First-principles data

compound & space group & method & heat of formation [eV atom⁻¹] & experimental value \\
\hline
Cs$_5$As$_3$O$_{10}$ & C2 & r²SCAN+rVV10 & -1.83 & - \\
Sc3Hf3Hg2PbB8N & P31m & DFT-r2SCAN & -0.93 & - \\
LiBe$_2$AlTe$_4$ & Pc & DFT-r2SCAN & -0.63 & - \\
CaHf4N6 & C2 & DFT-r2SCAN & -1.78 & - \\
PbTa2PS2 & P-6m2 & DFT-r2SCAN & -1.01 & - \\
TiRh & P4/mmm & DFT-r2SCAN & -0.79 & TiRh (phase not stated): formation enthalpy -143 kJ/mol (calorimetry at 1400 K, high-temperature mixing calorimetry) \\
Cr4Sb2O9 & C2/c & r²SCAN+U & -2.04 & - \\
B$_3$ON$_2$F & Pnnm & r²SCAN+rVV10 & -1.97 & - \\
KMg$_2$V$_4$Si$_8$O$_{24}$ & P2 & DFT-r2SCAN & -2.88 & - \\
Cs2KCu44Ag6 & P-3 & DFT-r2SCAN & 0.04 & - \\
Na2CaOsN4 & I-42m & DFT-r2SCAN & -0.37 & - \\
FeNiSiP$_5$ & C2/m & DFT-r2SCAN & -0.31 & - \\
BaLaH$_2$OF & P4/nmm & r²SCAN+rVV10 & -2.40 & - \\
Li$_2$CaMgGa$_2$N$_4$ & Pc & HSEsol & -0.73 & - \\
K$_2$W$_3$S$_4$ & Pm-3m & DFT-r2SCAN & -0.75 & - \\
TlAl$_7$Cr$_7$HfSb$_8$O$_{48}$ & C2 & r²SCAN+U & -2.24 & - \\